A (100)-oriented surface of CuClI (P-1, no. 2) (film 12.1 angstroms in thickness) was studied in HISS, where its near-Fermi-level density of states (DOS, window half-width ≈ 0.2 eV) equals 0.564 states/eV per atom.
NaGdSe2 (R-3m, no. 166) was studied in optPBE-vdW, where its magnetic moment per atom equals 1.75 μB/atom.
Within r2SCAN, a neutral Mo vacancy (Vac_Mo) (next to 6 Mo and 2 V) in VMo8 (I4/mmm, no. 139) (27-atom supercell, Mo-rich conditions) is found to have an E_f of 3.68 eV.
Within HSE06, a (110)-cut slab of LiNi2Si (roughly 10 Å in thickness, outermost Li sites occupied by Cd) is found to have a calculated band gap E_g of 0.00 eV.
A sheet of ScHfTe4 (P2/m) (1 layer) was studied in LDA, where its WF equals 5.68 eV.
Within HISS, the (100) surface of YSc2N3 (P21/m) (5.6 Å film) is found to have an EA of 2.57 eV.
A Si dopant on a P site (SiP) (site 2 of 3) in Al7P3AsSb3 (R3m, no. 160) (1 in every 9 substituted) was studied in r2SCAN, where its substitutional energy equals 2.01 eV.
A neutral W vacancy in Ta2W2Ru (I4/mmm) (25-atom cell) was studied in HSE06, where its near-Fermi-level density of states (DOS, window half-width ≈ 0.4 eV) equals 0.419 states/eV per atom.
A neutral Rh-on-Si antisite in Sr2RuRhSi2 (P-4m2) (24-atom cell, from the pure elements) was studied in r2SCAN (remark: doubtful: it includes the strain energy of another functional's geometry), where its E_f equals 2.34 eV.
Within PBEsol, a (0001)-oriented surface of Mg4IrCu2 (R-3m, no. 166) (film 21.1 angstroms in thickness) is found to have a WF of 3.37 eV.
Within HISS, a (10-10)-oriented surface of MnCoGe (P6_3/mmc, no. 194) (film 13.9 angstroms in thickness) is found to have a calculated band gap E_g of 0.00 eV.
A Ni dopant on a Cu site (NiCu) in YCuOSe (P4/nmm, no. 129) (1 in every 8 substituted) was studied in LDA, where its M_tot per cell equals 0.999 μ_B and its largest on-site spin moment equals 0.573 μ_B.
A (111)-cut slab of CeO2 (≈9-Å-thick layer) was studied in MS0, where its EA equals 4.30 eV.
The (11-20) surface of La2AsTe (R-3m) (11.0 Å film) was studied in PBEsol, where its WF equals 2.88 eV.
A neutral Pt vacancy (site 3 of 5) in TaFePt14 (P4/mmm) (32-atom cell) was studied in r2SCAN (remark: doubtful), where its M_tot per cell equals 11.61 μ_B.
A neutral Ti vacancy (VTi) in LiTiP2O7 (P2_1, no. 4) (periodic cell with 44 atoms) was studied in r2SCAN, where its M_tot per cell equals 0.000 μ_B and its largest on-site spin moment equals 0.000 μ_B.
Within r2SCAN, Ir2In5 (C2/c, no. 15) is found to have a shortest nearest-neighbor distance of 2.679 angstrom.
Within r2SCAN+rVV10, a Ge dopant on an O site (GeO) (site 1 of 2) in SrZrO3 (Pnma, no. 62) (1 in every 24 substituted) is found to have a M_tot per cell of 2 μ_B and a largest on-site spin moment of 0.711 μ_B.
PtNiF2 (R-3m, no. 166) was studied in PBEsol, where its lowest zone-center optical phonon frequency (negative if imaginary) equals 25.05 1/cm.
Within MS-PBEl, Ru3CuAl8 (C2/m) is found to have a near-Fermi-level density of states (DOS, window half-width ≈ 0.4 eV) of 0.238 states/eV per atom.
A (110)-oriented surface of WPtAu (P4/nmm, no. 129) (film 9.8 angstroms in thickness) was studied in r2SCAN, where its E_surf equals 2.33 J/m^2.
Within HSE12s, a (010)-oriented surface of GaAlAsSb (Pmc2_1, no. 26) (film 21.6 angstroms in thickness) is found to have an IP of 4.97 eV.
NiAl2 (I4/mmm, no. 139) was studied in HSE12, where its near-Fermi-level density of states (DOS, window half-width ≈ 0.4 eV) equals 0.279 states/eV per atom.
Within PBEsol, Nb2Pt (I4/mcm, no. 140) is found to have a C33 of 454.5 GPa, a C44 of 95.97 GPa, a Poisson's ratio from the Hill-averaged bulk and shear moduli of 0.325, a polycrystalline longitudinal elastic wave velocity v_l of 5.350 km s⁻¹, a transverse elastic wave velocity in the polycrystal of 2.724 km s⁻¹ and a Debye temperature from elastic constants of 351.0 K.
Within r2SCAN+SOC, a neutral W vacancy (VW) (site 2 of 2) in Ta4W3Mo (Pmmm, no. 47) (32-site supercell, all Δμ = 0 relative to the elemental phases) (remark: doubtful: it includes the strain energy of another functional's geometry) is found to have an E_f of 3.38 eV.
Ag substituting for V in TaVO5 (Pnma) (1 in 4) was studied in BLYP (remark: doubtful: the run may have ended in a false, metastable or unconverged electronic or spin state), where its M_tot per cell equals 0.000 μ_B and its largest on-site spin moment equals 0.053 μ_B.
Al5As2Sb3 (Cm, no. 8) was studied in vdW-DF2 (remark: doubtful: it includes the strain energy of another functional's geometry), where its formation energy from the elements equals -0.42 eV/atom.
Zr3Nb2N5 (C2/m, no. 12) was studied in r2SCAN+SOC, where its formation energy from the elements equals -1.63 eV/atom.
The (100) surface of YSc2ZrSb2 (I4mm) (6.2 Å film) was studied in SCAN+rVV10 (remark: doubtful: it includes the strain energy of another functional's geometry), where its E_surf equals 1.34 J/m^2.
Cs2IrCl4I2 (I4/mmm, no. 139) was studied in r2SCAN, where its formation energy from the elements equals -1.31 eV/atom.
The (100) surface of Mg2Sn2GeO8 (C2/m) (10.0 Å film) was studied in HSE06, where its E_surf equals 0.73 J/m^2.
NiAuSnBi (P3m1, no. 156) was studied in HISS, where its calculated band gap E_g equals 0.00 eV.